DFT results

[PBE+D3(BJ)] niobium diarsenide (#139): electronic density of states near the Fermi level (within about 0.2 eV) = 0.460 states/eV per atom